{"compound": "MgPb2S3", "space_group": "P-3m1", "method": "DFT (r2SCAN)", "electron band mass [m₀]": 0.30}
{"compound": "CaLaAgSe3", "space_group": "P21/m", "method": "OFR2", "electron band mass [m₀]": 0.53}
{"compound": "ordered MgGa0.5In1.5O4", "space_group": "R3m, #160", "method": "DFT-PBEsol", "electron band mass [m₀]": 0.21}
{"compound": "CaSr2O3", "space_group": "P-3m1, #164", "method": "r²SCAN+D4", "electron band mass [m₀]": 0.53}
{"compound": "HfTl2Br2I4", "space_group": "C2/m, #12", "method": "N12-SX", "electron band mass [m₀]": 1.08}
{"compound": "RbKMn2F6", "space_group": "I-42m", "method": "DFT (r2SCAN)", "remark": "not the ground state", "electron band mass [m₀]": 0.49}
{"compound": "Ag2B2SSe3", "space_group": "C2", "method": "DFT-PBEsol", "electron band mass [m₀]": 0.29}
{"compound": "NaCN4H3O", "space_group": "Pmma, #51", "system": "2D form, thickness 1 layer", "method": "HSE06+D3", "electron band mass [m₀]": 1.10}
{"compound": "ordered W0.5Mo0.5SeTe", "space_group": "C2/m, #12", "method": "TASK", "remark": "doubtful", "electron band mass [m₀]": 0.58}
{"compound": "CuSe2Cl", "space_group": "P21/c", "method": "r²SCAN+D3(BJ)", "electron band mass [m₀]": 0.79}
{"compound": "Al2Ga3BAs6", "space_group": "Cm, #8", "method": "DFT (r2SCAN)", "electron band mass [m₀]": 0.11}
{"compound": "B5PAs3Sb", "space_group": "R3m, #160", "method": "r²SCAN+D3(BJ)-ATM", "electron band mass [m₀]": 0.31}
{"compound": "Zr2HfS3Se3", "space_group": "R3, #146", "method": "rev-vdW-DF2", "electron band mass [m₀]": 0.56}
{"compound": "W3Se5Te", "space_group": "Cm, #8", "method": "rev-vdW-DF2", "remark": "doubtful", "electron band mass [m₀]": 0.50}
{"compound": "NbK3O2SeS", "space_group": "Cm, #8", "method": "SCAN", "electron band mass [m₀]": 1.07}
{"compound": "ScAsS4", "space_group": "I-4", "method": "MVS", "electron band mass [m₀]": 0.87}
{"compound": "Ir4SbAs3S4", "space_group": "R3", "method": "DFT-PBEsol", "electron band mass [m₀]": 0.54}
{"compound": "cadmium dibromide", "space_group": "R-3m, #166", "system": "2D form, 3-layer stack", "method": "r²SCAN+D3(BJ)", "electron band mass [m₀]": 0.31}
{"compound": "BeTlSbCl6", "space_group": "P3", "system": "sheet, 2 layers", "method": "DFT (r2SCAN)", "electron band mass [m₀]": 6.70}
{"compound": "Pb3S2Se", "space_group": "P21/m, #11", "method": "LAK", "remark": "doubtful", "electron band mass [m₀]": 0.19}
{"compound": "TaNaOCl4", "space_group": "C2/m, #12", "system": "2D form, thickness 1 layer", "method": "r²SCAN+D3(BJ)", "electron band mass [m₀]": 1.23}
{"compound": "Pb4CaTe2Se3", "space_group": "Cm, #8", "method": "DFT-PBEsol", "remark": "doubtful", "electron band mass [m₀]": 0.21}
{"compound": "ordered TiSe0.5S2.5", "space_group": "Pm, #6", "method": "rev-vdW-DF2", "remark": "doubtful: the gap is so narrow that the bands may be inverted", "electron band mass [m₀]": 0.77}
{"compound": "Bi2Se2Te", "space_group": "R3m, #160", "system": "2D form, 2-layer stack", "method": "r²SCAN+D3(BJ)", "electron band mass [m₀]": 0.12}